First-principles data

Mg8Cu2AlZn (P422)
functional: r²SCAN
density of states within about 0.4 eV of the Fermi level: 0.341 states/eV per atom
highest zone-centre vibration of the computed cell: 310.0 cm⁻¹
energy of mixing from Mg4CuZn and Mg4CuAl in the I422 structure: 1.071 meV/atom

InCd2NaSe3S (Cm)
functional: r2SCAN+rVV10
volume: 28.2 Å³/atom